Simulation summary

| Crystal | Symmetry | Method | Result |
|---|---|---|---|
| LaNb2VO6 | Amm2 | r²SCAN | calculated band gap 1.18 eV |
| calcium lead manganese oxide (CaPbMn2O6) | Pmn21, No. 31 | r²SCAN+U | formation energy -2.05 eV per atom |
| magnesium vanadium oxide (MgV8O9) | Pmmn, No. 59 | r²SCAN | formation energy -2.30 eV per atom |
| RhNbO4 | Cmmm | r²SCAN | magnetic moment 0.00 μB per atom |